Computed values

[rev-vdW-DF2] *CH3O → *CH3 + *O over Rh(100) (remark: this method missed its lab check): activation barrier from the adsorbed reactant = 1.45 eV
[r2SCAN+rVV10//rev-vdW-DF2] the reaction RuCl4* → RuCl3* + Cl* on Ru(0001) precovered with 7.9 CO per nm², 1.02 nm² cell (remark: the same calculation in rev-vdW-DF2 missed its lab check on clean surfaces' barriers; may be bound too weakly, as this method favours another spin): activation barrier from the adsorbed reactant = 0.44 eV, energy of the transition state relative to the gas-phase reactant = -4.19 eV, energy of the transition state less that on the clean surface, both relative to the gas = 2.25 eV